HSE06 gives In2GaAlP4 (P1) (P1 order with 50% unlike pairs) (remark: doubtful: it includes the strain energy of another functional's geometry) a relative energy vs. the Cm ordering with 46% heteroatomic pairs of -8.520 meV/atom.